Simulation summary

| formula | space group | case | theory | remark | result |
|---|---|---|---|---|---|
| ilmenite NiTiO3 | R-3 | (11-20) surface, 10.0 Å film | HSE06 | not the ground state | mean distance to the nearest neighbour 1.878 Å; distance between the film's outermost nuclei 9.442 Å; shortest distance between two atoms 1.714 Å |
| Ba3SrCa2Pd3Ag3 | C2 | - | PBEsol | - | bulk modulus 36 GPa |
| baryte (barium sulfate) | - | - | HSE12+SOC | - | calculated smallest direct gap 8.672 eV |
| MgScIrNi | F-43m | (110) surface, 4.4 Å film | r2SCAN+rVV10 | - | surface energy 1.7 J/m² |
| Y3RhSi3 | P-1 | neutral silicon vacancy defect (next to 3 Rh, 1 Si and 5 Y), 28-atom cell, chemical potentials of the pure elements | PBEsol | - | defect formation energy 2.9 eV |
| La4AgAuSi4 | Cm | - | PET-OMAD-S (machine-learned potential) | - | energy of formation -0.8 eV per atom |
| magnesium fluoride | - | (110)-oriented film, thickness ≈ 10 Å | HISS | - | ionization potential 11.3 eV |
| CaBiS2Br | C2/m | - | r2SCAN | - | hole mass (harmonic mean over directions) 2.420 m_e |
| alpha-SrGeP2O8 | - | silicon at the phosphorus position, substituted fraction x = 1/8 | PBEsol | - | net spin moment of the cell 0.955 μB; largest spin moment on one atom 0.224 μB |
| In5GaAl2As8 | Amm2 | - | PBEsol | - | energy of mixing from In3AlAs4 and Ga3AlAs4 in the I-42m structure 9.800 meV/atom |
| CaLa2CBi | P4/mmm | - | HSE06 | - | bulk modulus 61 GPa |
| Sr5Bi3 | P63/mcm | lead at the bismuth position, substituted fraction x = 1/12 | PBEsol | - | substitution energy 0.9 eV |
| MoSi2-type Au2Al | I4/mmm | - | vdW-DF3-opt1 | - | density of states within about 0.4 eV of the Fermi level 0.236 states/eV per atom |
| ordered MgMo0.25W0.75N2 | Imm2 | - | PBEsol | - | hole mass (harmonic mean over directions) 0.381 m_e; energy of mixing from MgMoN2 and MgWN2 in the P63/mmc structure -1.605 meV/atom |
| PrCoGe | P4/nmm | (100) face, 6.1 Å thick film | PBEsol | - | surface energy 1.3 J/m² |
| Hf2W10Mo9C21 | P3 | middle dopant–dopant configuration | PBEsol | doubtful | interaction energy of the pair (negative for attraction) 0.187 eV |